Computed values

At the r2SCAN meta-GGA level, MnFePt3Ni3 (Pmmm, #47) shows a calculated electronic band gap of 0.00 eV.
At the HSE06 hybrid DFT level, Ca2Pt4Zn3Sn (P-4m2) shows a density of states N(E) averaged over approximately EF ± 0.4 eV of 0.303 states/eV per atom.